Compound	Case	Theory	Remark	Gibbs free energy at 25 °C of the upper point relative to the lower point (points taken from the ωB97M-V barrier) [kJ/mol]
aqueous cleavage of the Si-O bond of Si(CH3)2(OSi(CH3)3)-OSi(CH3)3 by acid hydrolysis with H3O⁺	microsolvated by 3 additional H2O, c(etchant) = 1 mol/L, direct path without an adduct	B3LYP-D4/C-PCM	this method missed its lab check; the vibrations don't confirm a saddle; probably too high, as the hydronium must stay beside the bond	98.3
Si–H bond cleavage in Si(OH)3-H by HF in aqueous solution	associative pathway, 3 additional explicit waters, etchant concentration 1 mol/L	B3LYP-D4/C-PCM	this method missed its lab check	81.3
aqueous oxidation of the Si-Si bond of SiH(OH)-SiH2 in the ring SiH(OH)(SiH2)4 (a cluster model of amorphous silicon) by HO2⁻	stepwise oxidation mechanism, 3 additional explicit waters, etchant concentration 1 mol/L	B3LYP-D4/C-PCM	this method missed its lab check	42.0
the aqueous cleavage of the Ti-N bond of Ti(OOH)(OH)2-NHTi(OH)3 (a cluster model of titanium nitride in peroxide) by acid hydrolysis with H3O⁺	3 further explicit waters, etchant at 1 mol/L, hydrolysis	B3LYP-D4/C-PCM	this method missed its lab check; the metal has fewer neighbors than in many solids, so may react far more easily than its film; the metal may hold too few waters; ωB97M-V's barriers on metals are below measured ones; forms with a further bridge, which can be much lower, were left out	22.6
attack of HF2⁻, accompanied by NH4⁺, that cleaves the Ge–Si bond of Ge(SiH3)(OH)2-SiH3 (a molecular model of SiGe) in water	reactants plus 3 explicit H2O, preformed etchant complex conc. 1 M, associative mechanism	B3LYP-D4/C-PCM	this method missed its lab check; ωB97M-V's barriers for Ge and SiGe are far above those from measured etch rates	145.1
aqueous cleavage of the Si-Si bond of Si(SiH3)(PH2)(OH)-SiH3 (a cluster model of silicon with phosphorus) by F⁻	associative pathway, 3 additional explicit waters, etchant concentration 1 mol/L	B3LYP-D4/C-PCM	this method missed its lab check	88.9
aqueous W-O scission with OH⁻ as the etching species (WO2(OH)-OWO2OH cluster for WO3)	3 more waters included explicitly, 1 mol dm⁻³ etchant, proceeds by hydrolysis	B3LYP-D4/C-PCM	this method missed its lab check; the metal has fewer neighbors than in many solids, so may react far more easily than its film; the metal may hold too few waters; ωB97M-V's barriers on metals are below measured ones; forms with a further bridge, which can be much lower, were left out	37.2
the aqueous cleavage of the Ge-S bond of Ge(OH)3-SGeH3 (a cluster model of sulfur-passivated germanium) by H3PO4	3 further explicit waters, etchant at 1 mol/L, associative path	B3LYP-D4/C-PCM	this method missed its lab check	89.3